Simulation summary

We ran MACE-MPA-0 (machine-learned potential) on Mo5Cr [C2/m, monoclinic] ([010] axis strained by +1%, remaining dimensions unchanged) and found that its strain energy is 2.263 meV/atom and its axial stress under uniaxial loading (tensile positive) is 4.751 GPa.